DFT results

Compound & Space group & Case & Theory & Remark & γ_surf [J m-2] \\
\hline
CaTeO3 & Pnma & (001) surface & r2SCAN & - & 0.42 \\
orthorhombic Ca1 Mg2 Sb2 & Fdd2 & (011) facet & r2SCAN+rVV10 & - & 0.49 \\
cubic In1 Te3 & Im-3m & (211) facet & r2SCAN+rVV10 & - & 0.31 \\
trigonal As1 In6 P5 & P31m & (10-10) facet & r2SCAN+rVV10 & - & 0.76 \\
Ba8Fe7GaSi4O28 & P1 & (1-10) surface & r2SCAN+U & - & 0.83 \\
rhombohedral Ag2 F4 Li3 & R-3m & (10-17) facet & r2SCAN & - & 0.53 \\
tetragonal As4 Ge1 Mn3 & I-42m & (100) facet & r2SCAN & - & 0.81 \\
orthorhombic Ca2Si & Pnma & (001) surface & r2SCAN & - & 0.74 \\
monoclinic Al2 Li1 Mg4 Na3 O24 P6 & C2 & (001) facet & r2SCAN & perhaps lowered by a distortion & 1.15 \\
HBr & Pnma & (111) surface & r2SCAN+D4 & - & 0.08 \\
triclinic Br2 Cl5 Cs1 & P-1 & (101) facet & r2SCAN+rVV10 & - & 0.18 \\
SnTe4 & R-3m & (01-18) surface & r2SCAN+rVV10 & - & 0.32 \\
beta1-Cu3Al & Fm-3m & (331) facet & r2SCAN & - & 1.73 \\
monoclinic Hg3 O6 V2 & C2/m & (40-1) facet & r2SCAN & - & 0.22 \\
monoclinic ordered Hf0.5Zr0.5O2 & P2_1 & (10-2) facet & r2SCAN & - & 1.50 \\
triclinic Mg2 O8 Ti3 & P1 & (41-1) facet & r2SCAN & - & 1.32 \\
rhombohedral In1 Sb1 Se2 Te1 & R3m & (0001) facet & r2SCAN & - & 0.08 \\
orthorhombic Ge1 O4 Ti1 & Cmmm & (010) facet & r2SCAN & - & 0.81 \\
tetragonal Co2 Hf1 Sb2 Zr1 & P-4m2 & (001) facet, NM calculation & r2SCAN & may be polar & 2.08 \\
monoclinic thionyl difluoride & Cm & (22-1) facet & r2SCAN+rVV10 & perhaps lowered by a distortion & 0.11 \\
Pt2IrSe4 & R-3m & (0001) surface & r2SCAN+rVV10 & - & 0.38 \\
cubic Cu3 S2 Se2 & I2_13 & (110) facet & r2SCAN & - & 0.10 \\
Bi3O3S & P-31m & (21-31) surface & r2SCAN & perhaps lowered by a distortion & 0.25 \\
hexagonal B4 C1 Sc1 Ti2 & P6_3/mmc & (10-12) facet & r2SCAN & - & 3.08 \\
rhombohedral In1 La1 S2 & R-3m & (0001) facet & r2SCAN+rVV10 & - & 0.22 \\
triclinic Br4 I1 Li1 O4 W2 & P-1 & (100) facet & r2SCAN+rVV10 & - & 0.10 \\
LaPt4Ag & F-43m & (111) surface & r2SCAN & - & 1.53 \\
Ag2CdSiTe4 & Pmn21 & (230) surface & r2SCAN & - & 0.22 \\
Ti4SiC3 & R-3m & (01-15) surface & r2SCAN & - & 2.05 \\
half-Heusler HfCoBi & F-43m & (210) surface, no spin & r2SCAN+rVV10 & - & 2.08 \\
cubic Ba1 Cs1 O6 W1 Y1 & F-43m & (100) facet & r2SCAN & - & 0.95 \\
monoclinic Ag5 In1 Sn1 & C2/c & (100) facet & r2SCAN & - & 0.75 \\